Calculated properties

Q: What does PET-OMat-S (machine-learned potential) give for Ni<sub>4</sub>Zn<sub>3</sub>Ge (nickel zinc germanide) (Fmmm)?
A: The average volume per atom is 12.1 Å³ per atom.

Q: What does DFT-HSE06 give for Ti substituting for Zr in Sc2ZrAl6 (P6/mmm) (1 in 6)?
A: The D(E) averaged from about 0.4 eV below to about 0.4 eV above E<sub>F</sub> is 0.307 states/eV per atom.